{"compound": "Ta2Nb3VAsP5", "space_group": "Cm", "method": "HSE06", "remark": "doubtful: it includes the strain energy of another functional's geometry", "energy relative to the composition-weighted average of Ta2Nb4AsP5 and Ta2V4AsP5 in their Cm forms [meV atom⁻¹]": 17.59}